DFT results

Crystal  Symmetry  Method  Result
SrIn2As2O7  R32  DFT-r2SCAN  Sr-site V_zz -3.36 ×10²¹ V/m²; EFG asymmetry (Sr) 0.00; unsigned quadrupole coupling constant (QCC) of Sr 24.8 MHz; frequency of the uppermost Sr NQR line 4.13 MHz; In-site V_zz -8.54 ×10²¹ V/m²; EFG asymmetry (In) 0.00
CaAu2SnGe  P4/nmm  DFT-r2SCAN  Ca-site V_zz 0.70 ×10²¹ V/m²; EFG asymmetry (Ca) 0.00; unsigned quadrupole coupling constant (QCC) of Ca 0.694 MHz; frequency of the uppermost Ca NQR line 0.149 MHz; Sn-site V_zz -8.43 ×10²¹ V/m²; EFG asymmetry (Sn) 0.00
C18H13NO2  P-1  r2SCAN+rVV10  N-site V_zz -7.47 ×10²¹ V/m²; EFG asymmetry (N) 0.01; unsigned quadrupole coupling constant (QCC) of N 3.69 MHz; frequency of the uppermost N NQR line 2.78 MHz
Mg4NbRh5  P4/mmm  DFT-r2SCAN  Nb-site V_zz 3.75 ×10²¹ V/m²; EFG asymmetry (Nb) 0.00; unsigned quadrupole coupling constant (QCC) of Nb 29.0 MHz; frequency of the uppermost Nb NQR line 4.84 MHz
Ag2Zn2Ga  P4/mbm  DFT-r2SCAN  Ga-site V_zz -5.18 ×10²¹ V/m²; EFG asymmetry (Ga) 0.00; unsigned quadrupole coupling constant (QCC) of Ga 21.4 MHz; frequency of the uppermost Ga NQR line 10.7 MHz
Sr5PtIn2  Pbam  DFT-r2SCAN  In-site V_zz 10.7 ×10²¹ V/m²; EFG asymmetry (In) 0.18; unsigned quadrupole coupling constant (QCC) of In 199 MHz; frequency of the uppermost In NQR line 33.1 MHz
Y2Pd4Au3  C2/m  DFT-r2SCAN  Y-site V_zz -2.36 ×10²¹ V/m²; EFG asymmetry (Y) 0.95
PdCuAs6  C2/m  DFT-r2SCAN  Cu-site V_zz 0.87 ×10²¹ V/m²; EFG asymmetry (Cu) 0.55; unsigned quadrupole coupling constant (QCC) of Cu 4.61 MHz; frequency of the uppermost Cu NQR line 2.42 MHz
Y2Zr3Ni4  P21/c  DFT-r2SCAN  Y-site V_zz 5.76 ×10²¹ V/m²; EFG asymmetry (Y) 0.29
Nb7Rh  R-3m  DFT-r2SCAN  Rh-site V_zz 1.34 ×10²¹ V/m²; EFG asymmetry (Rh) 0.00
LaPdAl11  C2/m  DFT-r2SCAN  La-site V_zz -1.84 ×10²¹ V/m²; EFG asymmetry (La) 0.55; unsigned quadrupole coupling constant (QCC) of La 9.17 MHz; frequency of the uppermost La NQR line 1.90 MHz
AgSc5Se8  F-43m  r2SCAN+rVV10  Ag-site V_zz 0.00 ×10²¹ V/m²